DFT results

Calculations on a neutral Cu interstitial in NaYS2 (space group R-3m) (28-atom cell, from the pure elements) with PET-OMat-S (machine-learned potential) yield a ΔE$_f$ of 1.7 eV.

Calculations on neutral Vac$_\text{Rh}$ in orthorhombic RhPtO$_4$ (space group #65) (supercell size: 24 atoms, reference: pure elements) with PBEsol yield a ΔE$_f$ of 4.4 eV.

With AM05, we obtain for neutral Te$_\text{Se}$ (site 2 of 2) in monoclinic Cd$_2$SeTe (space group #3) (supercell size: 24 atoms, reference: pure elements) (remark: doubtful: it includes the strain energy of another functional's geometry) a ΔE$_f$ of 0.3 eV.

Calculations on neutral Vac$_\text{Cd}$ in cubic spinel Cd$_2$SnO$_4$ (supercell size: 28 atoms, reference: pure elements) with PBE (remark: doubtful: it includes the strain energy of another functional's geometry) yield a ΔE$_f$ of 5.1 eV.